Computed values

Compound, Symmetry, Case, Theory, Remark, Result
KThCuPo3, Cmcm, -, r2SCAN+rVV10, -, incompressibility 26 GPa
IrCu, P6_3/mmc, -, r²SCAN, -, E_form 0.07 eV/atom
MgGeV2O8, C2/m, compare: mixture, PBEsol against the same mixture relaxed again, -, ΔE vs. competing-phase mixture (PBEsol) 18 meV atom⁻¹
Ti7Nb2N9, Fm-3m, neutral missing N atom, r2SCAN with the RPA's correction, -, formation energy of a neutral N vacancy including the random phase approximation correction 0.81 eV
Co3Al5O12, R3, "(0001) facet, spin-paired calculation", r²SCAN, may be polar, surface energy per unit area 2.10 J m-2
K2CuVTe4, Fddd, "neutral missing Cu atom, Cu-rich limit", r2SCAN+rVV10, -, defect formation energy 0.80 eV
RaBa23Bi15O60(NO4), R3m, -, GGA-PBEsol, -, magnetization M 0.00 μB per atom
ReFeP, Pnma, "(011) facet, spin-paired calculation", r²SCAN, -, surface energy per unit area 2.84 J m-2
Zn2Be8PoTe9, Pm, -, r2SCAN+rVV10, -, magnetization M 0.00 μB per atom
ScHf2N, R-3m, -, r²SCAN, -, G 88 GPa; Young's modulus E 217 GPa
W2Ir7Tl, I4/mmm, -, r²SCAN, -, E_form -0.17 eV/atom
Ba2SrIrO6, C2/m, (010) facet, "band alignment (HSE06, as a correction to r2SCAN)", about 1.9 eV less on a face of like energy, HSE06 valence band offset (hole barrier) from InP 0.15 eV; limiting band-offset barrier for carriers from InP at the most stable face (HSE06) 0.15 eV